First-principles data

LuAl3C3 (P63/mmc, hexagonal) was studied in r²SCAN+SOC (remark: The undoped crystal's own electrons and holes change the coefficient by 10 μV/K or more up to 10¹⁹ per cm³ at 600 K and up to 10²⁰ at 900 K, and the second set's often at heavier doping and lower temperature too. Those values, of which some even have their sign reversed, hang on the gap, and on giving electrons and holes the same relaxation time. r2SCAN usually makes a gap too narrow. HSE06 gives these bands a gap of 0.70 eV), where its intrinsic charge-carrier density (n_i, 300 K) equals 6.5e+16 per cm³, its intrinsic charge-carrier density (n_i, 600 K) equals 2.8e+18 per cm³ and its intrinsic charge-carrier density (n_i, 900 K) equals 1.3e+19 per cm³.
RhSnSbO6 (P42nm, tetragonal) was studied in r²SCAN+SOC (remark: The undoped crystal's own electrons and holes change the coefficient by 10 μV/K or more up to 10¹⁸ per cm³ at 900 K, and the second set's often at heavier doping and lower temperature too. Those values hang on the gap, and on giving electrons and holes the same relaxation time. r2SCAN usually makes a gap too narrow. HSE06 gives these bands a gap of 2.64 eV; The holes are so heavy that they may hop rather than move in bands, which the calculation assumes), where its intrinsic charge-carrier density (n_i, 900 K) equals 1.5e+17 per cm³.
Sn3TeS8 (R-3m, rhombohedral) was studied in HSE06+SOC, where its intrinsic charge-carrier density (n_i, 600 K) equals 1.2e+16 per cm³ and its intrinsic charge-carrier density (n_i, 900 K) equals 4.6e+17 per cm³.
ordered In0.5Al0.5Te (I4/mcm, tetragonal) was studied in r²SCAN+SOC (remark: The undoped crystal's own electrons and holes change the coefficient by 10 μV/K or more up to 10¹⁹ per cm³ at 300 K, up to 10¹⁹ at 600 K and up to 10²⁰ at 900 K, and the second set's often at heavier doping and lower temperature too. Those values hang on the gap, and on giving electrons and holes the same relaxation time. r2SCAN usually makes a gap too narrow. HSE06 gives these bands a gap of 0.18 eV), where its intrinsic charge-carrier density (n_i, 300 K) equals 3e+18 per cm³, its intrinsic charge-carrier density (n_i, 600 K) equals 1.5e+19 per cm³ and its intrinsic charge-carrier density (n_i, 900 K) equals 3.3e+19 per cm³.
Within r²SCAN+SOC, hexagonal cadmium sulfide is found to have an intrinsic charge-carrier density (n_i, 900 K) of 1.4e+15 per cm³.
Ba2LaZn2TaO8 (P4/mmm) was studied in r²SCAN+SOC (remark: The undoped crystal's own electrons and holes change the coefficient by 10 μV/K or more up to 10¹⁸ per cm³ at 300 K, up to 10¹⁹ at 600 K and up to 10²⁰ at 900 K, and the second set's often at heavier doping and lower temperature too. Those values, of which some even have their sign reversed, hang on the gap, and on giving electrons and holes the same relaxation time. r2SCAN usually makes a gap too narrow. HSE06 gives these bands a gap of 1.27 eV), where its intrinsic charge-carrier density (n_i, 300 K) equals 2.7e+17 per cm³, its intrinsic charge-carrier density (n_i, 600 K) equals 6.9e+18 per cm³ and its intrinsic charge-carrier density (n_i, 900 K) equals 2.4e+19 per cm³.
Within HSE06+SOC, CaRh2B2 (Fddd, orthorhombic) is found to have an intrinsic charge-carrier density (n_i, 300 K) of 6.9e+20 per cm³, an intrinsic charge-carrier density (n_i, 600 K) of 7.3e+20 per cm³ and an intrinsic charge-carrier density (n_i, 900 K) of 8.1e+20 per cm³.
Mg2Rh5BeB2 (P4/mbm, tetragonal) was studied in r²SCAN+SOC (remark: The undoped crystal's own electrons and holes change the coefficient by 10 μV/K or more up to 10²¹ per cm³ at 300 K, up to 10²¹ at 600 K and up to 10²¹ at 900 K, and the second set's often at heavier doping and lower temperature too. Those values hang on the overlap, and on giving electrons and holes the same relaxation time. r2SCAN can close a real gap), where its intrinsic charge-carrier density (n_i, 300 K) equals 9.4e+21 per cm³, its intrinsic charge-carrier density (n_i, 600 K) equals 9.4e+21 per cm³ and its intrinsic charge-carrier density (n_i, 900 K) equals 9.4e+21 per cm³.
Sr2SnSe3 (Immm, orthorhombic) was studied in r²SCAN+SOC, where its intrinsic charge-carrier density (n_i, 900 K) equals 1.8e+16 per cm³.
Ag2Ga2TeS3 (C2, monoclinic) was studied in r²SCAN+SOC, where its intrinsic charge-carrier density (n_i, 900 K) equals 1.7e+16 per cm³.
Within r²SCAN+SOC, Cu3NbTe3S (R3m, rhombohedral) (remark: The undoped crystal's own electrons and holes change the coefficient by 10 μV/K or more up to 10¹⁸ per cm³ at 900 K, and the second set's often at heavier doping and lower temperature too. Those values hang on the gap, and on giving electrons and holes the same relaxation time. r2SCAN usually makes a gap too narrow. HSE06 gives these bands a gap of 1.39 eV) is found to have an intrinsic charge-carrier density (n_i, 600 K) of 6.8e+15 per cm³ and an intrinsic charge-carrier density (n_i, 900 K) of 3.5e+17 per cm³.
Within HSE06+SOC, BaIn2As2 (P2/m, monoclinic) is found to have an intrinsic charge-carrier density (n_i, 600 K) of 1.5e+16 per cm³ and an intrinsic charge-carrier density (n_i, 900 K) of 2.9e+17 per cm³.
Cu2SiSe3 (Cc, monoclinic) was studied in r²SCAN+SOC (remark: The undoped crystal's own electrons and holes change the coefficient by 10 μV/K or more up to 10¹⁸ per cm³ at 600 K and up to 10¹⁹ at 900 K, and the second set's often at heavier doping and lower temperature too. Those values, of which some even have their sign reversed, hang on the gap, and on giving electrons and holes the same relaxation time. r2SCAN usually makes a gap too narrow. HSE06 gives these bands a gap of 1.37 eV), where its intrinsic charge-carrier density (n_i, 600 K) equals 4e+16 per cm³ and its intrinsic charge-carrier density (n_i, 900 K) equals 8.9e+17 per cm³.
AuSbTe (C2/c) was studied in HSE06+SOC, where its intrinsic charge-carrier density (n_i, 300 K) equals 1.8e+16 per cm³, its intrinsic charge-carrier density (n_i, 600 K) equals 2.7e+18 per cm³ and its intrinsic charge-carrier density (n_i, 900 K) equals 1.9e+19 per cm³.
BaAg2SiSeS3 (P1) was studied in HSE06+SOC, where its intrinsic charge-carrier density (n_i, 900 K) equals 3.1e+14 per cm³.
Within r²SCAN+SOC, Li2Pd (P6/mmm) (remark: The undoped crystal's own electrons and holes change the coefficient by 10 μV/K or more up to 10²¹ per cm³ at 300 K, up to 10²¹ at 600 K and up to 10²¹ at 900 K, and the second set's often at heavier doping and lower temperature too. Those values, of which some even have their sign reversed, hang on the overlap, and on giving electrons and holes the same relaxation time. HSE06 gives these bands no gap) is found to have an intrinsic charge-carrier density (n_i, 300 K) of 9.2e+21 per cm³, an intrinsic charge-carrier density (n_i, 600 K) of 9.2e+21 per cm³ and an intrinsic charge-carrier density (n_i, 900 K) of 9.2e+21 per cm³.